First-principles data

Within r2SCAN, the (010) surface of HfO2 in P21/c (baddeleyite structure, axes a < b < c, β = 100°, 15.5 Å slab, relaxed in the 1×1 cell, cut between atomic planes 0.08 Å apart, with O outermost on both sides, for the O atom 0.01 Å below the outermost atom) (remark: may depend on the slab's thickness; the slab may have begun to change phase, so it may depend on the thickness) is found to have an outward displacement from the bulk site of 0.03 Å, a lateral displacement from the bulk site of 1.08 Å, a Bader charge of -1.24 e and a shortest O-Hf distance of 1.978 Å.

The (10-11) facet of Mg in No. 194 (17.0 Å slab model cut between planes separated by 2.02 Å, positions optimized in a (1×1) cell, magnesium site 2.40 Å deeper than the outermost atom) was studied in r2SCAN, where its outward displacement from the bulk site equals 0.05 Å, its lateral displacement from the bulk site equals 0.01 Å and its shortest Mg-Mg distance equals 3.165 Å.

Within PBEsol, a kink in the [1-11]-oriented step on the (110) surface of RuAl in No. 221 (unreconstructed (6 5 -2) vicinal slab, 8.6 Å between kinks, 8.0 Å terraces, kink with a deficit of 0.5 Al atoms relative to the crystal and its terraces, 8-fold coordinated Ru (neighbours within 3.09 Å)) is found to have an outward displacement from the bulk site (normal to the vicinal surface) of -0.21 Å, a mean change in its bond lengths from the bulk of -3.3 % and a centre of its occupied d states (relative to the Fermi level) of -1.92 eV.

Within PBEsol, a kink in the {100}-microfaceted close-packed step (A step) on the (111) surface of Ir in No. 225 (mean value for iridium atoms each coordinated by 7 atoms within 3.25 Å, (15 13 23) vicinal face without reconstruction, 12.2 Å kink spacing, 8.9 Å terrace width) is found to have an outward displacement from the bulk site (normal to the vicinal surface) of -0.15 Å, a mean change in its bond lengths from the bulk of -2.3 % and a centre of its occupied d states (relative to the Fermi level) of -2.88 eV.

Within PBEsol, a kink in the [1-11]-oriented step on the (110) surface of Ta in No. 229 (stepped and kinked (17 14 -5) surface, not reconstructed, inter-kink distance = 12.3 Å, terrace width = 9.6 Å, at the Ta site coordinated by 9 atoms within 3.41 Å) is found to have an outward displacement from the bulk site (normal to the vicinal surface) of -0.16 Å, a mean change in its bond lengths from the bulk of -2.2 % and a centre of its occupied d states (relative to the Fermi level) of -1.57 eV.

Within r2SCAN, the (111) facet of AlP in No. 216 (P termination, Al site 0.66 Å deeper than the outermost atom, 19.0 Å slab with Al-terminated back face, cleaved at a 2.37 Å interplanar gap, geometry optimized with 1×1 periodicity) (remark: may depend on the slab's thickness) is found to have an outward displacement from the bulk site of 0.04 Å, a lateral displacement from the bulk site of 0.00 Å, a Bader charge of 2.13 e, a shortest Al-P distance of 2.329 Å and an atomic magnetic moment of 0.01 μB.

The (10-10) facet of LiNbO₃ in No. 161 (LiNbO3-type structure, 13.3 Å slab, relaxed in the 1×1 cell, cut between atomic planes 1.13 Å apart, with O outermost on both sides, on one of the slab's two faces, for the O atom 0.99 Å below the outermost atom) was studied in r2SCAN (remark: a lower magnetic state may have been missed; a lower structure may be missing; may depend on the slab's thickness), where its outward displacement from the bulk site equals 0.16 Å, its lateral displacement from the bulk site equals 0.17 Å, its Bader charge equals -1.20 e and its shortest O-Nb distance equals 1.864 Å.

Within PBEsol, a kink in the [011]-oriented step on the (100) surface of Rh in No. 225 (non-reconstructed (29 -5 3) vicinal slab, 10.7 Å kink separation, 9.7 Å terrace width, mean for 7-coordinate rhodium atoms counting bonds up to 3.20 Å) is found to have an outward displacement from the bulk site (normal to the vicinal surface) of -0.14 Å, a mean change in its bond lengths from the bulk of -2.1 % and a centre of its occupied d states (relative to the Fermi level) of -2.33 eV.